Mg$_{3}$Rh$_{4}$V in R-3m, #166, (10-10)-oriented surface, 5.0 Å film / rev-vdW-DF2 / mean density of states in a window of roughly ±0.2 eV centred on E$_{F}$ 0.783 states/eV per atom
ordered Hf$_{0.75}$Zr$_{0.25}$S$_{0.5}$Se$_{1.5}$ in P3m1, #156, P$_{S}$ (site 1 of 2), 1 in 8 / rVV10 / ΔE$_{sub}$ 2.39 eV
HfMgSc$_{2}$ in R-3m, #166, (10-10)-oriented surface, 9.2 Å film / r²SCAN / calculated bandgap energy 0.00 eV
K$_{3}$O$_{9}$PbTa$_{2}$ in P-3m1, #164, V$_{K}^{0}$ (site 1 of 2), 30-atom cell / r²SCAN / mean radial displacement of the defect's first coordination shell (positive outward) 0.020 Å / max. displacement of host atoms 0.052 Å
Cu$_{2}$Mg$_{4}$Zn in R-3m, #166, (0001)-oriented surface, 21.1 Å film / HSE06 / E$_{vac}$ − E$_{F}$ 3.31 eV
ClNiO$_{3}$Sr$_{2}$, film, in (100) orientation,, about 8 Å thick / HSE06 (remark: doubtful) / E$_{vac}$ − E$_{CBM}$ 4.63 eV
CuScSe$_{2}$ in C2/m, #12, (110)-oriented surface, 11.1 Å film / r²SCAN / VBM depth below vacuum 5.38 eV
ordered Hf$_{0.25}$Zr$_{0.25}$Ti$_{0.5}$S$_{2}$, Sc$_{Ti}$ in a sheet, 1 in 6 / r²SCAN (remark: doubtful) / ΔE$_{sub}$ -0.40 eV